Within DFT-LDA, SnGe4Pb (P3m1) is found to have a calculated band gap of 0.00 eV. Within MS2, La6AsP4Bi (C2/m) is found to have a density of states within about 0.4 eV of the Fermi level of 0.175 states/eV per atom. Within r2SCAN meta-GGA, Ni3Ga (I4/mmm) (-1.5% uniaxial strain along [110]) is found to have a mean Fermi velocity of 1.871 10⁵ m/s, an energy relative to the unstrained cell of 1.380 meV/atom and a uniaxial stress, positive in tension of -2.360 GPa. Cd2Hg3ZnS6 (Cm) was studied in r2SCAN meta-GGA, where its shortest distance from Cd to its first shell of neighbours equals 2.544 Å and its longest distance from Cd to its first shell of neighbours equals 2.572 Å.